FePZr (space group #62) by r2SCAN meta-GGA => net magnetization 0.00 μB/atom
FeP4Pt (space group #14) by r2SCAN meta-GGA => E_f -0.51 eV/atom
HMn3Sn (space group #221) by r2SCAN meta-GGA => net magnetization 0.00 μB/atom
Ga2Pd3Sr (space group #191) by r²SCAN, for the best-conducting or the mean polarisation (remark: above a zero of ε1 at 4.64 eV that is too damped to count) => E_pl of the lowest plasmon mode (best-conducting or average polarization) 12.55 eV